Calculated properties

zinc-blende InP, Ta_In center, most stable geometry for each charge state | r²SCAN | charge-state transition level (+1/+2) referenced to the VBM: 0.40 eV | pressure dependence of the (+2/+1) level above E_V, d(E_T − E_V)/dP: -23 meV/GPa | pressure coefficient of the energy separation from the (+2/+1) level up to the CBM: 108 meV/GPa